Simulation summary

bare W(110) versus amorphous Si3N4 with 4.3 NH2 and 4.3 NH per nm², initial uptake of Hf(NO3)4 after the inhibitor (dimethylamino)trimethylsilane (100 Pa; a full layer wherever it stays), precursor at 10 Pa by transition-state theory on r2SCAN+rVV10 (no better than guessing on published processes) (remark: this method missed its lab check on sticking probabilities; first steps on ideal surfaces, not a film's selectivity; one patch of a glass that a learned potential made; the slab has a lower form; this approach missed its lab check on selectivity; uptake on Si3N4 may be too high; uptake on W(110) may be too high) → lg of the substrate-to-substrate uptake rate ratio, W(110) divided by Si$_{3}$N$_{4}$, T = 150 °C 0.0, lg of the substrate-to-substrate uptake rate ratio, W(110) divided by Si$_{3}$N$_{4}$, T = 250 °C 0.7, lg of the substrate-to-substrate uptake rate ratio, W(110) divided by Si$_{3}$N$_{4}$, T = 350 °C 1.7